Crystal; System; Theory; Remark; Result
amorphous In-Zn mixed oxide with a molar In-to-Zn ratio of 1:1; In atom (bonded to 5 O at 2.06 to 2.24 Å), quenched sample no. 5, free of defects; DFT-r2SCAN; "such values missed their lab check, which had only other elements; a learned potential made the glass"; "quadrupole coupling C_Q of ¹¹⁵In -139 MHz; field-gradient asymmetry η 0.77"
amorphous In-Ga mixed oxide with a molar In-to-Ga ratio of 1:1; "In atom (bonded to 5 O; 3.99 Å from the defect) at interstitial H (charge -1; as H on metal; nearest metals Ga at 1.5 Å, In at 2.0 Å, In at 2.8 Å, Ga at 3.1 Å and In at 3.5 Å)"; HSE06 on r2SCAN geometries; "such values missed their lab check, which had only other elements; a learned potential made the glass; usually not the lowest form at this charge"; quadrupole coupling C_Q of ¹¹⁵In 166 MHz
amorphous In-Ga mixed oxide with a molar In-to-Ga ratio of 2:1; In atom (bonded to 7 O at 2.17 to 2.39 Å), quenched sample no. 5, free of defects; HSE06 on r2SCAN geometries; "such values missed their lab check, which had only other elements; a learned potential made the glass"; quadrupole coupling C_Q of ¹¹⁵In 142 MHz
amorphous In-Zn mixed oxide with a molar In-to-Zn ratio of 2:1; In atom (bonded to 6 O at 2.10 to 2.35 Å), quenched sample no. 7, free of defects; HSE06 on r2SCAN geometries; "such values missed their lab check, which had only other elements; a learned potential made the glass"; quadrupole coupling C_Q of ¹¹⁵In -260 MHz
non-crystalline In2O3; "In atom (with a share of the trapped electrons; neighbours O at 2.09, 2.21, 2.30 and 2.38 Å; nearest metal In at 3.06 Å; 1.84 Å from the defect) at an O vacancy with one H 2.8 Å away (charge -1; as H on metal; the missing O was bonded to 4 In; the metals nearest to the vacant site are In at 1.8 Å, In at 2.1 Å, In at 2.1 Å, In at 2.6 Å and In at 3.7 Å)"; HSE06 on r2SCAN geometries; "such values missed their lab check, which had only other elements; a learned potential made the glass; it may ionize in a larger cell; metals trap two of the electrons, and in HSE06 such forms are almost never as stable as charge +1"; "quadrupole coupling C_Q of ¹¹⁵In -253 MHz; field-gradient asymmetry η 0.57"
amorphous In-Zn mixed oxide with a molar In-to-Zn ratio of 5:1; In atom (bonded to 5 O at 2.06 to 2.18 Å), quenched sample no. 5, free of defects; DFT-r2SCAN; "such values missed their lab check, which had only other elements; a learned potential made the glass"; "quadrupole coupling C_Q of ¹¹⁵In 316 MHz; field-gradient asymmetry η 0.49"
amorphous In-Ga oxide (In:Ga = 3:1); "In atom (bonded to 5 O; to 6 O without the defect; 3.77 Å from the defect) at an O vacancy holding one H (charge +1; as H on metal; the missing O was bonded to 4 In; nearest metals In at 1.9 Å, In at 2.3 Å, In at 2.6 Å, In at 2.8 Å and In at 3.3 Å)"; HSE06 on r2SCAN geometries; "such values missed their lab check, which had only other elements; a learned potential made the glass"; quadrupole coupling C_Q of ¹¹⁵In -192 MHz
a-InGaZnO (In:Ga:Zn = 4:1:1); "In atom (bonded to 5 O; 3.71 Å from the defect) at interstitial H (charge -1; as H on metal; nearest metals Zn at 1.6 Å, In at 1.9 Å, Ga at 2.8 Å, In at 2.9 Å and Ga at 3.0 Å)"; HSE06 on r2SCAN geometries; "such values missed their lab check, which had only other elements; a learned potential made the glass; usually not the lowest form at this charge; includes a lasting rearrangement of the glass"; quadrupole coupling C_Q of ¹¹⁵In -273 MHz
a-InGaZnO (In:Ga:Zn = 3:2:1); "In atom (bonded to 6 O; 3.07 Å from the defect) at an O vacancy holding one H (charge -1; as H on metal; the missing O was bonded to 2 In and 1 Ga; nearest metals Ga at 1.7 Å, In at 1.8 Å, In at 2.2 Å, Ga at 3.1 Å and Ga at 3.4 Å)"; HSE06 on r2SCAN geometries; "such values missed their lab check, which had only other elements; a learned potential made the glass; it may ionize in a larger cell; metals trap two of the electrons, and in HSE06 such forms are almost never as stable as charge +1"; quadrupole coupling C_Q of ¹¹⁵In -171 MHz
a-InGaZnO (In:Ga:Zn = 5:1:6); "In atom (bonded to 5 O; to 6 O without the defect; 2.47 Å from the defect) at an O vacancy holding one H (charge +1; as H on metal; the missing O was bonded to 2 In and 2 Zn; nearest metals Zn at 1.7 Å, In at 2.0 Å, In at 2.6 Å, Zn at 2.8 Å and Zn at 3.0 Å)"; LAK on r2SCAN geometries; "such values missed their lab check, which had only other elements; a learned potential made the glass"; quadrupole coupling C_Q of ¹¹⁵In 218 MHz
amorphous In-Zn mixed oxide with a molar In-to-Zn ratio of 1:3; In atom (bonded to 6 O at 2.10 to 2.51 Å), quenched sample no. 6, free of defects; DFT-r2SCAN; "such values missed their lab check, which had only other elements; a learned potential made the glass"; "quadrupole coupling C_Q of ¹¹⁵In 231 MHz; field-gradient asymmetry η 0.25"
a-InGaZnO (In:Ga:Zn = 1:2:1); "In atom (bonded to 4 O and 1 H; to 5 O without the defect; 1.80 Å from the defect) at an O vacancy holding two H (charge 0; as two H on metals; the missing O was bonded to 1 In, 1 Ga and 1 Zn; nearest metals Zn at 1.8 Å, Ga at 2.1 Å, In at 2.6 Å, Ga at 3.1 Å and Ga at 3.2 Å)"; HSE06 on r2SCAN geometries; "such values missed their lab check, which had only other elements; a learned potential made the glass"; quadrupole coupling C_Q of ¹¹⁵In -246 MHz
amorphous In-Ga-Zn oxide (In:Ga:Zn = 1:4:1); In atom (bonded to 4 O at 2.00 to 2.09 Å), defect-free, quenched sample 6; DFT-r2SCAN; "such values missed their lab check, which had only other elements; a learned potential made the glass"; "quadrupole coupling C_Q of ¹¹⁵In 189 MHz; field-gradient asymmetry η 0.67"
amorphous InGaZnO4 of low density (5.24 g/cm³); "In atom (bonded to 5 O; 2.53 Å from the defect) at an O vacancy with one H 3.9 Å away (charge -1; as H on metal; the missing O was bonded to 2 In and 1 Ga; the metals nearest to the vacant site are In at 1.6 Å, In at 2.0 Å, In at 2.9 Å, In at 3.5 Å and Ga at 3.5 Å)"; HSE06 on r2SCAN geometries; "such values missed their lab check, which had only other elements; a learned potential made the glass; metals trap two of the electrons, and in HSE06 such forms are almost never as stable as charge +1"; quadrupole coupling C_Q of ¹¹⁵In -160 MHz
amorphous In-Zn mixed oxide with a molar In-to-Zn ratio of 1:2; "In atom (bonded to 5 O; 3.98 Å from the defect) at an O vacancy holding one H (charge +1; as H on metal; the missing O was bonded to 2 In and 2 Zn; nearest metals Zn at 1.9 Å, In at 2.0 Å, Zn at 2.3 Å, In at 2.4 Å and Zn at 3.3 Å)"; HSE06 on r2SCAN geometries; "such values missed their lab check, which had only other elements; a learned potential made the glass"; quadrupole coupling C_Q of ¹¹⁵In 267 MHz
a-InGaZnO (In:Ga:Zn = 3:1:1); In atom (bonded to 5 O at 2.08 to 2.21 Å), quenched sample no. 8, free of defects; DFT-r2SCAN; "such values missed their lab check, which had only other elements; a learned potential made the glass"; "quadrupole coupling C_Q of ¹¹⁵In 281 MHz; field-gradient asymmetry η 0.68"